Calculated properties

Formula & Space group & Case & Theory & Remark & Result \\
\hline
Rh & Fm-3m & randomly placed Mg atoms on Rh sites, 2.9 per 100 lattice sites & DFT (PBEsol) & - & RMS atomic displacement from lattice sites 0.02 angstrom; max. principal strain vs. ideal crystal of equal volume, any cell, ±2 % points 0.1 % \\
alpha-gallium oxide & - & Zn$_{Ga}$ center, charge +1, 2 unpaired electrons, no free-carrier scattering, averaged over directions & HSE06 (partly with r2SCAN force constants) + T-matrix and Boltzmann transport & the same calculation in r2SCAN missed its lab check on dopants that give free carriers; the defect's scattering is probably a little low; leaves out scattering by the defect's spin or reorientation; the change in the bonds probably reaches beyond the atoms calculated & critical defect density n$_c$ for a 10% loss of lattice thermal conductivity (LTC) at 300 K 6.2e+19 per cm³ \\
bare GaN(10-10) & - & Cl atom (in AlCl2; bonded to Al) of reacted AlCl3 (split into AlCl2 (on Ga and N) and Cl (on Ga)), coverage 1.01 per nm² & PBEsol ΔSCF on r2SCAN+rVV10 geometries & its lab check passed, but had no case like this; other products may be lower & Cl 2p3/2 binding energy (referenced to the vacuum level of the adsorbate-free surface, calibrated to one measured line) 204.40 eV \\
α-quartz GeO2 & P3121 & P on Ge's site next to a vacancy of O, charge -1, C1 symmetry, local vibrational mode: the 2nd highest of 7, mainly a stretch of O-P & DFT (r2SCAN) & its lab check passed, but had no case like this & harmonic isotopic shift on replacing ¹⁶O with ¹⁸O at a site 1.55 Å from the defect's P -35.4 cm-1 \\
gaseous Te(OMe)2 & - & name: dimethoxotellurium & binary-encounter-Bethe (BEB) theory on G0W0 levels//ωB97X-D3(BJ) & not checked against measurements & electron kinetic energy at the ionisation cross-section peak (E$_{peak}$) 73 eV \\
zinc-blende Si$_{0.5}$Ge$_{0.5}$ & - & Fe$_{Si}$ center, an ordered alloy, charge -2, spin 2, about Td symmetry, nucleus: Ge with 4 Si at 2.39 to 2.40 Å, 6.06 Å from the atom with the most spin, mean of 12 alike & DD-PBE0 on HSE06 geometries & the isotropic part lacks core polarization & isotropic ⁷³Ge hyperfine constant -0.79 MHz; anisotropic ⁷³Ge hyperfine coupling constant b (A∥ = a + 2b) -0.29 MHz \\
WOF$_3$(OH)$_2$²⁻ (aq) & - & octahedral, doublet & B3LYP-D4/C-PCM with no outer waters & - & bond length r(O-H) at the H bearing the most positive charge 0.970 angstrom; ZPVE 90.0 kJ/mol; W coordination number 6 \\
amorphous In-Zn-O with In:Zn = 2:1 & - & O atom (bonded to 3 In and 1 Zn; 3.14 Å from the defect) at interstitial H (charge +1; as a hydroxyl; nearest metals Zn at 2.4 Å, In at 2.6 Å, In at 2.8 Å, In at 2.8 Å and In at 3.4 Å) & HSE06 on r2SCAN geometries & such values missed their lab check; a learned potential made the glass; includes a lasting rearrangement of the glass; the sign means little, as η is near 1 & ¹⁷O quadrupole coupling constant (C_Q) 3.54 MHz \\
TaN & P-62m & ε-phase structure, in tension along [0001], other stresses relaxed & DFT (PBEsol) & past the first instability in r2SCAN & true stress at 20% elongation 66.7 GPa; true stress at 22.5% elongation 70.6 GPa; true stress at 25% elongation 74.0 GPa; true stress at 27.5% elongation 76.8 GPa; true stress at 30% elongation 78.2 GPa; true stress at 32.5% elongation 78.5 GPa \\
supported Mn_6 cluster on NH$_2$- and NH-covered β-Si$_3$N$_4$(10-10) (4.5 and 4.5 per nm², respectively) & - & lowest form found, unreacted with the surface & r2SCAN+rVV10 & this method missed its lab check; includes a change of depth between the clusters; its magnetic state differs between methods & energy to split into supported clusters of 4 and 2 atoms 2.64 eV \\
atomic Cl adsorbate on Si-terminated CoSi$_2$(111) with a preadsorbed Cl density of 9.0 per nm² & - & 1.12 nm² cell & optB88-vdW//rev-vdW-DF2 & the same calculation in rev-vdW-DF2 missed its lab check on clean surfaces; the surface itself rearranges; the layer rearranges into a higher form than its reference, and a lower one may exist; may include a further rebuilding of the surface & adsorption energy E$_{ads}$ (negative = bound) -2.62 eV; E$_{ads}$ − E$_{ads}$(clean surface), positive if weaker 0.54 eV \\
transition state of the gas-phase ligand exchange Co(acac)2 + SiCl4 → Co(acac)Cl + SiCl3OC(CH3)(CHC(CH3)(O)) & - & quartet path, step 2 of 2; acac: acetylacetonate & ωB97X-D3(BJ) & - & distance between the Si and O atoms that become bonded in the reaction 1.67 angstrom; MBO(Si–O) for the bond formed during the reaction 1.00 \\
B-O bond-breaking step in the etching of borosilicate glass by aqueous H$_3$PO$_4$ + H$_3$O⁺ (cluster model B(OH)$_2$-OSi(OH)$_3$) & - & 3 further explicit waters, etchant at 1 mol/L, its parts already together, associative path & LC-ωPBE-D3(BJ)/SMD//B3LYP-D4 & this method missed its lab check & Gibbs free energy barrier at 25 °C (largest rise from the reactants or any preceding minimum) 60.9 kJ/mol; base-10 logarithm of the per-bond Eyring rate in s⁻¹ at 25 °C and a pre-associated etchant concentration of 1 mol L⁻¹ 2.1 \\
clean Co(0001) & - & O atom (in OH; bonded to H, and to 3 Co of the surface) of the adsorbed product of the step H2O → OH* + H* (H2O dissociates at a bond to H), coverage 1.19 per nm² & r2SCAN ΔSCF on r2SCAN+rVV10 geometries & not checked against measurements; the product may have lower forms & E$_B$(O 1s) + Φ(adsorbate-free surface) − E$_B$(O 1s of O bonded to 2 H in gas-phase H$_2$O) -3.37 eV; O 1s binding-energy shift excluding final-state relaxation, with the pre-adsorption surface work function added (reference: O bonded to 2 H in gas-phase H$_2$O) 1.55 eV; final-state (FS) term of the O 1s CLS (ref. O bound to 2 H in H$_2$O gas, adsorbate-free surface WF added) -4.92 eV \\
InAlP2 (P-4m2) with Mg on 12.5% of the In sites (1.4×10²¹ cm⁻³) & - & ordered alloy, periodic array of neutral dopants, at the undoped r2SCAN lattice, no spin-orbit coupling & DFT (r2SCAN) & not checked against measurements & v$_{doped}$/v$_{undoped}$ (band velocity at the Fermi surface, supercell folding corrected) 0.91; spectral weight retained by the unfolded band at E$_F$ 89 %; projection of the band onto Mg atoms at the Fermi surface 1.2 %; contribution of the replaced host atom to the band at the Fermi surface before doping 2.2 % \\
α-quartz silica & P3$_2$21 & B$_{Si}$–Li$_{i}$, in its lowest form at each charge & hybrid DFT (HSE06) & energies and stresses disagree on it; not checked against measurements & ∂(ε(+1/0) − E$_{VBM}$)/∂P -73 meV/GPa; shift per unit pressure of the (+1/0) trap depth measured from the conduction band edge, E$_C$ − E$_T$ 178 meV/GPa \\
Zn diffusion along a Σ9 symmetric tilt grain boundary in bcc Mo with (114) boundary plane and [1-10] tilt axis & - & - & DFT (PBEsol) & the same calculation in r2SCAN missed its lab check & relative energy of substitutional Zn, referenced to the most stable Zn state there 0.00 eV; energy of the Zn–vacancy pair on the Mo lattice sites above the Zn ground-state configuration there 1.51 eV; relative energy of the Zn interstitial or interstitialcy, referenced to the most stable Zn state there 1.05 eV \\
clean Cu$_2$O(111) & - & Si atom (in SiH3; bonded to 3 H, and to O and Cu of the surface) of reacted SiH4 (split into SiH3 (on Cu and O) and H (on Cu)), coverage 0.81 per nm² & PBEsol ΔSCF on r2SCAN+rVV10 geometries & not checked against measurements; another termination may be more stable; the surface is metastable, as it has a lower form; includes a rearrangement of the slab; other products may be lower & Si 2p3/2 chemical shift referenced to the silicon atom bonded to 4 H in the free SiH$_4$ molecule -0.83 eV \\
hydroxylated m-ZrO$_2$(001) slab carrying 7.5 bridging OH groups per square nanometre & - & reaction O-Ti(NMe2)3* + H2O → O-Ti(NMe2)2(OH)* + HNMe2 (co-reactant's ligand exchange; following O-H* + Ti(NMe2)4 → O-Ti(NMe2)3* + HNMe2; the grafted Ti is bonded to two O and one OH of the surface), 1.07 nm² cell & rev-vdW-DF2//r2SCAN+rVV10 & r2SCAN+rVV10 missed its lab check on barriers; a higher saddle may lie on the way; a lower path may exist; the barrier may be largely the molecule's release from another site & activation energy E$_a$ measured from the adsorbed state 1.65 eV; transition state energy E$_{TS}$ referenced to the non-interacting reactants 0.86 eV; ΔE‡_rev (adsorbed products → TS) 2.39 eV \\
reaction Cu(iPr-amd)* → Cu* + iPr-amd* on Al-terminated θ-CuAl2(001) precovered with 5.5 C2H5 per nm² & - & 1.83 nm² cell, iPr-amd: N,N'-diisopropylacetamidinate & harmonic transition-state theory on rev-vdW-DF2 & this method missed its lab check on clean surfaces' barriers; the surface itself rearranges; the layer rearranges into a higher form than its reference, and a lower one may exist; an adsorbed state may be short-lived; may be too fast, as any rise to the separated fragments isn't counted & decadic logarithm of the forward rate coefficient in s⁻¹ at 200 °C 0.7; decadic logarithm of the forward rate coefficient in s⁻¹ at 300 °C 2.8; decadic logarithm of the forward rate coefficient in s⁻¹ at 400 °C 4.4 \\
dimolybdenum carbide (Mo$_2$C) & Pbcn & one excess Ta atom, having taken the site of one Mo, which it pushed off & DFT (r2SCAN) & - & Bader charge on Ta 1.41 e; Ta magnetic moment 0 μ_B; relaxation volume 18.4 Å3; nearest Ta–C separation 2.12 angstrom \\
oxidation of the Si–Ge bond in the SiGe cluster model SiH$_3$-GeH$_3$ by H$_2$SO$_5$ in aqueous solution & - & 3 further explicit waters, etchant at 1 mol/L, its parts already together, one-step oxidation & ωB97M-V/SMD//B3LYP-D4 & this method missed its lab check; the change with temperature is unreliable; ωB97M-V's barriers for Ge and SiGe are far above those from measured etch rates & Gibbs free energy barrier at 80 °C (largest rise from the reactants or any preceding minimum) 143.2 kJ/mol; base-10 logarithm of the per-bond Eyring rate in s⁻¹ at 80 °C and a pre-associated etchant concentration of 1 mol L⁻¹ -8.3; Gibbs free energy barrier at 130 °C (largest rise from the reactants or any preceding minimum) 151.9 kJ/mol; base-10 logarithm of the per-bond Eyring rate in s⁻¹ at 130 °C and a pre-associated etchant concentration of 1 mol L⁻¹ -6.8 \\
water-induced Si–O bond scission in aqueous Si(OSiH$_3$)F$_2$-OSiH$_3$ (a molecular model of SiO$_2$) & - & 6 further explicit waters, in pure water, associative path & PBE0-D3(BJ)/SMD//B3LYP-D4 & this method missed its lab check; in ωB97M-V/SMD it lies below a neighboring minimum, so is no barrier from that side & Gibbs energy ΔG at 25 °C of transition state 2 (2 hydrogen transfers) referenced to infinitely separated reactants 21.7 kJ/mol \\
pristine m-HfO$_2$(001) & - & ordered monolayer of the phosphonic acid C6H2F5O3P (R-PO(OH)2 → RPO3H* + H*, R = pentafluorophenyl, H* on a surface anion), 2.53 molecules per nm², 2 per cell & rev-vdW-DF2 & protons moved, so the layer isn't quite the equation's product; includes a rearrangement of the surface & mean count of surface attachment bonds 4 per molecule; average O–Hf bond length (molecule–surface) 2.26 angstrom \\